Simulation summary

At the GGA-PBE level, TaNb2BiO10 [Amm2] (on the lattice of TaNb2VO10) shows a calculated VBM–CBM gap of 1.56 eV.
According to WC, a sheet of CdSiSeTe$_2$ (ε$_{yy}$ = +1%, other strain components zero, y in-plane and ⊥ shortest lattice vector) has a calculated VBM–CBM gap of 0.00 eV.